Computed values

When GeNi$_{3}$S$_{4}$ in C2, #5 is calculated with DFT-r2SCAN, the elastic constant (C46) is -2.6 GPa.